DFT results

Compound  Space group  System  Functional  Mean radial displacement of the defect's first coordination shell (positive outward) [angstrom]  max. displacement of host atoms [angstrom]
CdZn5S3Se3  R3  neutral Se vacancy, 24-atom cell  HSE06  -0.247  0.950
TiAgAl₃  R3m  neutral vacancy on the aluminum sublattice (next to 3 Ag and 9 Al), supercell of 35 atoms  r2SCAN  -0.011  0.060
Sr₂AgCuAs₂  P6̄m2  neutral silver on the copper site, supercell of 24 atoms  r2SCAN  0.102  0.102
Sc₂Zn₃O₆  R3m  neutral vacancy on the zinc sublattice (site 2 of 3), supercell of 44 atoms  r2SCAN  0.217  0.260
YRh₄CuGa₂  P4/mmm  neutral rhodium on the gallium site (8-fold site), supercell of 32 atoms  r2SCAN  0.035  0.040
La3ScO6  Amm2  neutral Sc-on-La antisite (site 2 of 2), 30-atom cell  r2SCAN  -0.116  0.277
MgScPd₄Sn₂  R3̄m  neutral vacancy on the magnesium sublattice, supercell of 32 atoms  r2SCAN  0.045  0.065
Au4Ag3Al  P4/mmm  neutral Al-on-Au antisite (12-fold site), 32-atom cell  r2SCAN  -0.026  0.043
BeZn₃SeTe₃  Cm  neutral selenium on the tellurium site (next to 4 Zn), supercell of 32 atoms  HSE06  -0.121  0.157
Pt₈Au  I4/mmm  neutral gold on the platinum site (next to 1 Au and 11 Pt), supercell of 27 atoms  r2SCAN  0.010  0.016
Sr₂In₃  Fdd2  neutral vacancy on the strontium sublattice, supercell of 30 atoms  r2SCAN  -0.030  0.147
Zr₈C₄O  P4̄m2  neutral vacancy on the zirconium sublattice (site 1 of 4), supercell of 26 atoms  r2SCAN  0.093  0.166
orthorhombic CaHfO3  Pnma  neutral Hf vacancy, 40-atom cell  r2SCAN  0.133  0.306
TlGaO2  Ima2  neutral Tl vacancy, 32-atom cell  r2SCAN  0.015  0.463
anatase TiO2  I41/amd  neutral O vacancy, 30-atom cell  r2SCAN  0.061  0.134
Cd₅Hg₂S₆Se  Imm2  neutral cadmium on the mercury site (next to 4 S), supercell of 28 atoms  r2SCAN  -0.020  0.025
Co3Sn7  Im-3m  neutral Sn vacancy (4-fold site), 40-atom cell  r2SCAN  0.162  0.226
ordered Nb₂In₀.₅Ga₀.₅B  P6̄m2  neutral gallium on the indium site, supercell of 32 atoms  r2SCAN  -0.021  0.044
Ga3NAs2  C2221  neutral As vacancy (site 2 of 2), 24-atom cell  r2SCAN  -0.175  0.566
Pt₃Cu₅  Cmmm  neutral copper on the platinum site (next to 10 Cu and 2 Pt), supercell of 32 atoms  r2SCAN  -0.035  0.055
Cs₂KCrBr₆  Fm3̄m  neutral vacancy on the cesium sublattice, supercell of 30 atoms  PBEsol  0.087  0.922
TiIr₅  Cmmm  neutral vacancy on the titanium sublattice, supercell of 36 atoms  r2SCAN  -0.006  0.060
Mo₉NiSi₆  C2  neutral silicon on the molybdenum site (15-fold site), supercell of 32 atoms  r2SCAN  -0.003  0.136
VRh₇  Fm3̄m  neutral vacancy on the rhodium sublattice (next to 10 Rh and 2 V), supercell of 32 atoms  r2SCAN  -0.046  0.114
ScTiCu₄Al₂  P4/mmm  neutral vacancy on the scandium sublattice, supercell of 32 atoms  r2SCAN  -0.111  0.192
NiCu₂Zn₃  P3̄m1  neutral nickel on the zinc site (next to 5 Cu and 3 Ni), supercell of 36 atoms  r2SCAN  -0.020  0.036
TiRh2Si  I4/mmm  neutral Si-on-Rh antisite, 32-atom cell  r2SCAN  -0.019  0.147
Ga₃Al₄P₆As  Cm  neutral vacancy on the gallium sublattice (site 1 of 3), supercell of 28 atoms  r2SCAN  0.002  0.054
ordered ZnS₀.₆Te₀.₄  Cm  neutral tellurium on the zinc site (site 2 of 5), supercell of 30 atoms  HSE06  0.321  0.425
Ca2Pt2Pd2P3  I-4m2  neutral P vacancy (5-fold site), 36-atom cell  r2SCAN  0.046  0.200
Nb2MoCN2  P3m1  neutral Mo vacancy, 24-atom cell  r2SCAN  0.119  0.132
PtGaSi  F4̄3m  neutral silicon on the gallium site, supercell of 48 atoms  r2SCAN  -0.101  0.101